First-principles data

At the HSE06 ΔSCF level, a Ga atom (bonded to 3 O at 1.77 to 1.86 Å and 1 N at 2.10 Å; bonded to the added N; 4.2 Å into the amorphous InGaZnO4 from the interface) at an O vacancy with added N (charge +5; 3.5 Å into the amorphous InGaZnO4 from the interface) in a stack of a-Al2O3-coated a-InGaZnO4 (remark: atoms' shifts narrowly missed their lab check; one small model of the interface; includes a wider rearrangement of the stack; an unsure alignment; atoms move off their sites; the defect has rebonded away from its first site) shows a ΔBE(Ga 2p) vs. the interior mean of defect-free amorphous InGaZnO4 of 1.29 eV.

At the RPBE level, an individual Mn adatom at the Pt(111) B-step with triangular microfacets (remark: the same calculation in r2SCAN+rVV10 missed its lab check on metal adatoms; the program warned about an electronic state) shows a step-foot adsorption energy, E_ads = E(slab+atom) − E(slab) − E(atom) of -4.018 eV.

At the DD-RSH-CAM level, La on C's site in Si2CN4 [Aea2] (remark: a further charge may be stable; the carriers may be the host's own; a charge may not be stable; this method missed its lab check) shows a minimum stable charge q_min of -2 e.

At the DD-RSH-CAM level, ruthenium replacing gallium in luzonite-type Ga0.75Al0.25As (atomically ordered alloy) shows a maximum stable charge state of 1 e and a minimum stable charge q_min of -2 e.

At the DFT-r2SCAN level, cubic ZnS (F-43m) doped with Br on 3.12% of the S sites (8.0×10²⁰ cm⁻³) (neutral dopants on a regular lattice, r2SCAN cell of the dopant-free crystal, SOC off) (remark: the same calculation in HSE06 missed its lab check) shows a theoretical change in the gap between the host-like VBM and CBM on doping of -0.012 eV.

At the transition-state theory with Eckart tunneling on r2SCAN-D4//ωB97X-D3(BJ) level, the gas-phase protolysis SiH3N(CH3)2 + HN(CH3)2 → SiH2(N(CH3)2)2 + H2 (remark: the same calculation in ωB97M-V missed its lab check on rates) shows a base-10 logarithm of the limiting high-pressure rate constant k_∞ in cm³ molecule⁻¹ s⁻¹ at 100 °C of -29.5, a base-10 logarithm of the limiting high-pressure rate constant k_∞ in cm³ molecule⁻¹ s⁻¹ at 200 °C of -26.6, a base-10 logarithm of the limiting high-pressure rate constant k_∞ in cm³ molecule⁻¹ s⁻¹ at 300 °C of -24.7 and a base-10 logarithm of the limiting high-pressure rate constant k_∞ in cm³ molecule⁻¹ s⁻¹ at 400 °C of -23.2.

According to one-shot HSE06 on r2SCAN+rVV10 orbitals and geometries, a free-standing (100) film of 6 cation layers cut from β (C2/m) Ga2O3 (indexed on a 12.2 × 3.0 × 5.8 Å cell, 2×1 cell, bare, doped with 1 In for Ga per 35 Å² cell, dopants in the outermost cation layer) (remark: the same calculation in r2SCAN+rVV10 missed its lab check) has a segregation energy of In from the film's middle, negative if favorable of -0.387 eV per In.

At the ωB97M-V/SMD//B3LYP-D4 with 12 explicit outer waters level, [TiCl3(OH)2(H2O)]2− in water (octahedral coordination, spin doublet) shows a sum of IAO charges on the outer-shell water molecules of -0.51 e.

At the PBEsol on rescaled r2SCAN geometries level, a free-standing (110) slab, 0.47 nm thick, of HfSi2 (hafnium disilicide) [Cmcm, No. 63] (8 atomic planes, both surfaces truncated at the Si plane 0.38 Å above the next Si plane, current in the [1-10] direction at 300 K) (remark: not checked against measurements) shows a Sharvin conductance per unit width with E_F shifted by -0.2 eV of 2.35 G₀/nm, a Sharvin conductance per unit width with E_F shifted by -0.1 eV of 2.37 G₀/nm, a Sharvin conductance per unit width with E_F shifted by +0.1 eV of 2.46 G₀/nm and a Sharvin conductance per unit width with E_F shifted by +0.2 eV of 2.65 G₀/nm.

At the DFT-HSE06 level, an O vacancy with added H near the SiO2/Si(001) interface (1.1 Å from interface 1 on the amorphous SiO2 side) (remark: one site in one model; not checked against measurements) shows an energy required to remove the H atom to a free neutral atom at fixed defect charge +1 of 4.16 eV, an energy required to remove the H atom to a free neutral atom at fixed defect charge 0 of 0.85 eV, a binding energy referenced to a single H atom in vacuum (p-type limit with E_F at the Si VBM, positive for exothermic binding) of 2.25 eV, a binding energy relative to an isolated H atom with the Fermi level at Si midgap (positive = bound) of 1.69 eV and a binding energy relative to an isolated H atom with the Fermi level at the Si conduction band minimum (positive = bound) of 1.12 eV.

According to DFT-r2SCAN, a Ga atom (bonded to 5 O; to 4 O without the defect; 3.10 Å from the defect) at interstitial H (charge -1; as a hydroxyl; nearest metals In at 2.7 Å, In at 2.9 Å, Ga at 3.1 Å, Ga at 3.2 Å and In at 3.2 Å) in amorphous 1:2:1 indium-gallium-zinc oxide (remark: not checked against measurements; a learned potential made the glass; metals trap two of the electrons, and in HSE06 such forms are almost never as stable as charge +1; includes a lasting rearrangement of the glass; without the cell's charged background, about 0.2 eV higher per unit of positive charge; with the core hole its sign may differ) has an initial-state Ga 1s core-level shift (CLS) from the mean Ga binding energy in the defect-free film of -0.07 eV and an initial-state contribution to the Ga 1s binding energy shift, referenced to the same atom with no defect present of -0.33 eV.

At the ωB97M-V/SMD//B3LYP-D4 level, N(CH3)4⁺-assisted Si–Ge cleavage by aqueous OH⁻ in the Si(OH)3-GeH3 model of SiGe (with 3 extra water molecules treated explicitly, 1 mol L⁻¹ preassembled etchant, via an associative pathway) (remark: this method missed its lab check; ωB97M-V's barriers for Ge and SiGe are far above those from measured etch rates) shows a gas-phase electronic contribution to the activation free energy at 25 °C of 74.9 kJ/mol, a solvation contribution to the Gibbs free energy of activation (implicit solvent, 25 °C) of -30.0 kJ/mol, a ZPE contribution to ΔG‡ at 25 °C of 1.4 kJ/mol, a thermal enthalpy contribution to the Gibbs free energy of activation at 25 °C of -4.7 kJ/mol and an entropy correction (-TΔS) to the Gibbs activation energy at 25 °C of 14.4 kJ/mol.

At the rev-vdW-DF2 level, the band of the N-H stretch of hydrogen-bonded NH2 bonded to Si (the lower in wavenumber of 2 such; one mode per cell) at the reacting site after the step N-Hf(NH2)(NMe2)2* + NH3 → N-Hf(NH2)2(NMe2)* + HNMe2 (earlier: Hf(NMe2)4 binds at N-H and loses NMe2 as HNMe2, then NH3 replaces the grafted group's NMe2 with NH2, releasing HNMe2) on β-Si3N4(0001) functionalized with NH2 at 6.0/nm² and NH at 6.0/nm² (cell area 1.5 nm²) (remark: not checked against measurements; the product may have lower forms) shows an infrared intensity per cell for polarization perpendicular to the surface of 56 km/mol.

At the HSE06 on r2SCAN geometries level, the recoil ejection of H from the surface of non-crystalline SiO2 with 2.1 O–Si(CH3)3 and 2.1 OH per nm² (H atom 3.80 Å below the topmost atom, with 1 H-O bond to the surface, recoil along the outward surface normal, 1.45 nm² cell, 0 K) (remark: not checked against measurements; a learned potential made the glass) shows a ΔE for removal of neutral H to infinity (all atoms frozen) of 5.60 eV.

At the DFT-r2SCAN level, a Ga atom (bonded to 5 O; 3.25 Å from the defect) at an O vacancy holding one H (charge +1; as H on metal; the missing O was bonded to 1 Ga and 2 Zn; nearest metals Ga at 1.7 Å, Zn at 1.9 Å, Zn at 3.3 Å, Zn at 3.3 Å and Ga at 3.3 Å) in amorphous Ga-Zn-O with Ga:Zn = 1:2 (remark: such values missed their lab check; a learned potential made the glass; the sign means little, as η is near 1) shows a C_Q(⁷¹Ga) of -26.6 MHz and a η_Q of 0.94.

At the DFT-HSE06 level, lead replacing zinc in ordered Mg0.125Zn0.875Se [F-43m, No. 216] (alloy with ordered site occupancy, 4b crystallographic site with 4 adjacent selenium atoms, 2.47 Å away on average) shows an emission linewidth at 300 K for electron capture by the +1 charge state of 0.31 eV.

At the HSE06+rVV10 on r2SCAN+rVV10 geometries level, single Re atom on freestanding 1T-PtS2 monolayer with one S vacancy in the top S layer (adsorbed from above, 47-atom sheet supercell) shows an E_HOMO − E_vac (atom side) of -6.77 eV and a lowest unoccupied molecular orbital (LUMO) energy with respect to the vacuum on the atom's side of the sheet of -4.15 eV.

According to TASK, O vacancy near the amorphous HfO2/amorphous Al2O3 interface (interface 1, depth 4.1 Å into a-HfO2, 3 hafnium neighbors) (remark: one site in one model; the same calculation in HSE06 missed its lab check) has an E(+1/0) − E_V, with E_V of amorphous HfO2 of 3.18 eV.

According to r2SCAN+rVV10, the etch step (*Si)Si(OH)3 + H(g) → *Si• + SiH(OH)3(g) (H• breaking the last Si-Si back bond) on Si(111) surface with each topmost Si atom bonded to one H atom (1.15 nm² surface cell) has a zero-point energy correction to the adsorption energy prior to reaction of 0.02 eV and a ZPE contribution to the overall reaction energy (reactants and products both separated) of 0.19 eV.

At the r2SCAN+rVV10 level, a freestanding (111)-oriented monoclinic ZrO2 (P21/c) thin film with a thickness of 6 cation layers (Gd-doped at the slab center, 2 Gd on Zr sites and 1 oxygen vacancy per 49 Å², unpassivated) (remark: not checked against measurements; the k-mesh can miss a band edge; 4f levels left out) shows a surface ionization potential on the side where the vacuum level lies higher of 7.11 eV, an IE (lower-E_vac face) of 6.86 eV, a higher-vacuum-level-side electron affinity of 3.12 eV, an electron affinity relative to the lower of the film's two vacuum levels of 2.87 eV and a theoretical E_gap (counting any surface states) of 3.99 eV.

Experimentally, PtAl2 (cubic, Fm-3m) at ambient pressure has a = 5.922 Å. According to DFT-r2SCAN, PtAl2 (platinum dialuminide) [Fm-3m, No. 225] (fluorite-type structure, under 2 GPa hydrostatic tension) has an a-axis length of 5.928 angstrom.

At the r2SCAN on r2SCAN+rVV10 geometries level, an N atom (bonded to 2 H and C, and to Hf of the surface; donating an H bond to O) of intact adsorbed MeNH2 on surface-hydroxylated m-HfO2(-111) (2.3 OH_t and 2.3 OH_br per nm²) (adsorbate coverage of 0.76 per nm²) shows a Bader atomic charge q(N) in the electronic ground state of -1.27 e, a Bader charge of N with the core hole (hole charge included) of -1.28 e and an extra electrons in the adsorbate's Bader volumes with the core hole relative to the ground state (overestimate of charge transfer) of 0.19.

According to r2SCAN with semicore states, a Ga atom (bonded to 5 O at 1.86 to 1.98 Å) in amorphous 3:2:1 indium-gallium-zinc oxide (defect-free, melt-quenched sample 7) (remark: such values missed their lab check; a learned potential made the glass; the sign means little, as η is near 1) has a C_Q(⁷¹Ga) of 9.5 MHz.

According to DFT-PBEsol, the band of the bend of CH bonded to two C and Ru (the 5th highest in wavenumber of 5 such; 3 modes per cell) at the reacting site after the step Ru(EtCp)2 → C14H17Ru* + H* (Ru(EtCp)2 dissociates at a C-H bond of an ethyl's CH3) on bare Ir(111) (1.0 nm² cell) (remark: such values missed their lab check in r2SCAN+rVV10; the product may have lower forms) has an intensity-weighted average harmonic wavenumber of 796 cm^-1.